Calculated properties

Σ11 (77-1)/(-5-57)[1-10] asymmetric tilt grain boundary in diamond-cubic Si / r2SCAN (remark: a lower structure may exist; may depend on the cell's size) / smallest Si-Si interatomic spacing: 2.27 angstrom